DFT results

bare (0001)-oriented slab of hexagonal La2O3, surface O atom (bonded to 3 La, and to B of the adsorbate; 0.1 Å above the adsorbate-free surface's top heavy atom) beside reacted B2H6 (rearranged), adsorbate coverage of 0.83 per nm²; r²SCAN ΔSCF on r²SCAN+rVV10 geometries (remark: its lab check passed, but had no case like this; the substrate's O line converged slowly; other products may be lower; a little less sure, as it converged slowly); O 1s binding energy shift relative to the substrate peak: 1.78 eV; final-state term of ΔEB(O 1s) relative to the substrate peak: 0.85 eV
InAlP2 [P-4m2], Ti on In's site, with the pure elements as reservoirs; rev-vdW-DF2 with HSE06 band edges (remark: not checked against measurements); defect formation energy with EF halfway between the VBM and CBM: -0.02 eV; most stable charge state with the Fermi level at midgap: 0.00 e
adsorbate-free monoclinic WO3(001), band of the symmetric Mo-O stretch of O bonded to Mo and W (one mode per cell) at the reacting site after the step MoO2Cl2 → MoO2Cl* + Cl*, 1.1 nm² per periodic cell; rev-vdW-DF2 (remark: such values missed their lab check in r2SCAN+rVV10; the product may have lower forms); harmonic frequency: 912 cm^-1
4H-silicon carbide [P6_3mc, no. 186], C-site Be, 4H polytype, charge +1, spin 3/2, on the quasi-cubic site of C, about C3v symmetry, nucleus: Si with 4 C at 1.87 to 1.90 Å, 4.76 Å from the atom with the most spin, mean of 3 alike; PBEsol on HSE06 geometries (remark: this charge is never the stable one); net unpaired spin inside the atomic Voronoi polyhedron: 0.017 electrons